DFT results

compound	space group	theory	static refractive index n(0)	ε∞	589 nm refractive index	optical anisotropy Δn in the long-wavelength limit	refractive-index anisotropy at 589 nm	νd
B14Ba4O31Pb2Zn4	P1	r2SCAN shifted to the HSE06 gap	1.74	3.02	1.76	0.076	0.083	45